## Cd3TeSe2 (P3m1)
r2SCAN+rVV10 results
total magnetic moment per atom: 0.00 μB/atom

## MoO2Cl2 (Cmc2_1)
r2SCAN+rVV10 results
total magnetic moment per atom: 0.00 μB/atom